[PBEsol on r²SCAN geometries] hexagonal tungsten carbide (P-6m2), Bi on the W site (BiW), rich limits from the elemental reference phases or the onset of spontaneous vacancy formation, neglecting secondary compound phases (remark: not checked against measurements): solution energy (W-rich, Bi from bulk Bi) = 8.17 eV, solution energy (C-rich, Bi from bulk Bi) = 7.68 eV
[r²SCAN] AuAl2 (Fm-3m), Rh on Au's site (remark: not checked against measurements): solution energy (against bulk Rh and bulk Au) = -0.85 eV
[HSE06 on r²SCAN geometries] an extra Ge atom in amorphous In2O3, charge +4, Fermi level at mid-gap, mean over cells' lowest sites (remark: not checked against measurements; a learned potential made the glass): solution energy (against a free Ge atom) = -9.44 eV
[PBEsol on r²SCAN geometries] extra Rh atom in phosphosilicate glass with one P to eight Si, q = -1, midgap Fermi level, mean over the most stable site in each supercell (remark: not checked against measurements; the glass is a bond-switching model): solution energy (against bulk Rh) = 4.32 eV, solution energy (against a free Rh atom) = -2.35 eV
[optB86b-vdW on r²SCAN geometries] cubic IrAl (Pm-3m), Hf on the Ir site (HfIr) (remark: not checked against measurements; may not be converged with the cell's size): solution energy (against bulk Hf and bulk Ir) = 2.67 eV
[DD-PBE0 on r²SCAN geometries] interstitial Mo in amorphous La2Si2O7, q = +4, midgap Fermi level, mean over the most stable site in each supercell (remark: not checked against measurements; a learned potential made the glass): solution energy (against a free Mo atom) = -5.94 eV
[optB86b-vdW on r²SCAN geometries] orthorhombic zirconium disilicide (Cmcm), Na on the Si site (NaSi), lowest-energy inequivalent site, rich limits bounded by the elemental phases or spontaneous vacancy formation, competing compounds not considered (remark: not checked against measurements): solution energy (Zr-rich, Na from bulk Na) = 0.84 eV, solution energy (Si-rich, Na from bulk Na) = 1.84 eV
[optB86b-vdW on r²SCAN geometries] trigonal ditungsten carbide (P-31m), Be on the W site (BeW) (remark: not checked against measurements): solution energy (against bulk Be and bulk W) = 0.79 eV
[r²SCAN] orthorhombic titanium monosilicide (Pnma), Ni in an interstitial position (Ni_i) (remark: not checked against measurements): solution energy (against bulk Ni) = 1.42 eV
[PBEsol on r²SCAN geometries] cubic rhodium aluminide (Pm-3m), Pt on the Rh site (PtRh) (remark: not checked against measurements): solution energy (against bulk Pt and bulk Rh) = 0.50 eV
[r²SCAN] interstitial Hf in amorphous MoN, inserted into the largest voids, then relaxed, average over sites (remark: not checked against measurements; a learned potential made the glass): solution energy (against bulk Hf) = -2.21 eV
[r²SCAN] hexagonal titanium silicon carbide (P63/mmc), Sc on the Si site (ScSi) (remark: not checked against measurements): solution energy (against bulk Sc and bulk Si) = 1.42 eV
[RPBE on r²SCAN geometries] cubic trinickel silicide (Pm-3m), Mg on the Ni site (MgNi) (remark: not checked against measurements): solution energy (against bulk Mg and bulk Ni) = 0.77 eV
[optB86b-vdW on r²SCAN geometries] cubic RuTi (Pm-3m), Ga on the Ru site (GaRu), rich limits from the elemental reference phases or the onset of spontaneous vacancy formation, neglecting secondary compound phases (remark: not checked against measurements): solution energy (Ru-rich, Ga from bulk Ga) = 0.99 eV, solution energy (Ti-rich, Ga from bulk Ga) = -0.53 eV
[r²SCAN] extra Sc atom in fluorosilicate glass (SiOF) with 7% F, q = 0, average of the lowest-energy sites of the cells (remark: not checked against measurements; the glass is a bond-switching model): solution energy (against bulk Sc) = 0.84 eV, solution energy (against a free Sc atom) = -3.17 eV
[PBEsol on r²SCAN geometries] OsAl (Pm-3m), Zr on Al's site (remark: not checked against measurements): solution energy (against bulk Zr and bulk Al) = -0.12 eV
[PBE0-D3(BJ) on r²SCAN+rVV10 geometries] amorphous GeSe2, one H2 molecule, at one cell's lowest site, centred 3.56 Å from the nearest atom of the undisturbed glass, closest contact H to Se 3.33 Å (remark: not checked against measurements; a learned potential made the glass): solution energy (from the free gas, negative if bound) = -0.16 eV
[r²SCAN] IrSi (Pnma), W on Ir's site (remark: not checked against measurements): solution energy (against bulk W and bulk Ir) = 1.85 eV
[PBEsol on r²SCAN geometries] an extra Si atom in amorphous Ru72B28, relaxed from the largest voids, mean over sites (remark: not checked against measurements; a learned potential made the glass): solution energy (against bulk Si) = -0.75 eV, solution energy at the easiest hop's saddle (against bulk Si) = 0.54 eV
[PBEsol on r²SCAN geometries] one extra Cd atom in porous carbon-doped silicon oxide (SiCOH) with two methyl groups for each three Si, q = 0, average of the lowest-energy sites of the cells (remark: not checked against measurements; the glass is a bond-switching model): solution energy (against bulk Cd) = 1.12 eV, solution energy (against a free Cd atom) = -0.07 eV
[PBE0-D3(BJ) on r²SCAN+rVV10 geometries] vitreous GeSe, one H2 molecule, min.-energy site, 1 cell, d(center–nearest atom) = 2.36 Å in pristine glass, min. contact d(H···Se) = 2.84 Å (remark: not checked against measurements; a learned potential made the glass; bonds of the glass change): solution energy (from the free gas, negative if bound) = -0.03 eV
[RPBE on rescaled r²SCAN geometries] cubic tantalum (Im-3m), one boron atom captured by a single vacancy, 9 tantalum atoms adjacent to B, counting the energy to form the vacancy, referenced to rhombohedral α-boron (remark: not checked against measurements): solution energy (without zero-point energy) = 1.83 eV
[HSE06 on r²SCAN geometries] interstitial Ir in amorphous LaAlO3, q = +3, midgap Fermi level, mean over the most stable site in each supercell (remark: not checked against measurements; a learned potential made the glass): solution energy (against a free Ir atom) = -2.98 eV
[PBEsol on rescaled RPBE geometries] cubic nickel (Fm-3m), one phosphorus atom captured by a single vacancy, ferromagnetic state, 12-fold Ni-coordinated P, including the cost of creating the vacancy, PH3 as P source and H2 as by-product (remark: not checked against measurements): solution energy (without zero-point energy) = -1.44 eV, solution energy (with zero-point energy from RPBE) = -1.64 eV
[PBEsol on r²SCAN geometries] TaN (P-6m2), Au on N's site (remark: not checked against measurements; may not be converged with the cell's size): solution energy (against bulk Au and N2) = 11.92 eV
[r²SCAN] Mo2C (Pbcn), Ag on Mo's site, rich limits set by the pure elements or spontaneous vacancies, ignoring other compounds (remark: not checked against measurements): solution energy (Mo-rich, Ag from bulk Ag) = 2.80 eV, solution energy (C-rich, Ag from bulk Ag) = 2.55 eV
[r²SCAN] trigonal Ni2Al3 (P-3m1), Li on the Ni site (LiNi) (remark: not checked against measurements): solution energy (against bulk Li and bulk Ni) = 1.67 eV
[r²SCAN] interstitial Rh in amorphous AlN, q = +1, midgap Fermi level, mean over the most stable site in each supercell (remark: not checked against measurements; a learned potential made the glass; the glass settled further in some cells): solution energy (against bulk Rh) = 2.09 eV, solution energy (against a free Rh atom) = -3.32 eV
[PBEsol on r²SCAN geometries] hexagonal pentatitanium trisilicide (P63/mcm), Ir on the Ti site (IrTi), lowest-energy inequivalent site (remark: not checked against measurements): solution energy (against bulk Ir and bulk Ti) = -0.02 eV
[DD-PBE0 on r²SCAN geometries] interstitial Rh in amorphous GeO2, q = +3, midgap Fermi level, mean over the most stable site in each supercell (remark: not checked against measurements; a learned potential made the glass): solution energy (against a free Rh atom) = -1.41 eV
[PBEsol on rescaled r²SCAN geometries] trigonal divanadium nitride (P-31m), C in an interstitial position (C_i), stablest configuration, C reservoir: diamond (remark: not checked against measurements; the lowest interstitial has a host atom off its site, which may take a high barrier to reach; in the undisturbed crystal it would dissolve less, bind to vacancies more strongly and perhaps move faster): solution energy (without zero-point energy) = -0.09 eV
[r²SCAN on r²SCAN+rVV10 geometries] vitreous Na2Si2O5, one He atom, min.-energy site, 1 cell, d(center–nearest atom) = 2.51 Å in pristine glass, min. contact d(He···Na) = 2.54 Å (remark: not checked against measurements; a learned potential made the glass): solution energy (from the free gas, negative if bound) = 0.02 eV